When Rb2MnHf2Se6 (rubidium manganese hafnium selenide) (C2/m, monoclinic) is calculated with r2SCAN+rVV10, the unsigned on-site spin magnetic moment (Mn, w/ SOC) is 4.42 μ_B.